AlN in F-43m (in tension along [100], other stresses relaxed) was studied in r2SCAN (remark: past the first instability in r2SCAN), where its length of the most stretched Al–N bond at 37.5% tensile strain equals 2.108 angstrom, its length of the most stretched Al–N bond at 40% tensile strain equals 2.130 angstrom, its length of the most stretched Al–N bond at 42.5% tensile strain equals 2.151 angstrom, its length of the most stretched Al–N bond at 45% tensile strain equals 2.173 angstrom, its length of the most stretched Al–N bond at 47.5% tensile strain equals 2.195 angstrom and its length of the most stretched Al–N bond at 50% tensile strain equals 2.216 angstrom.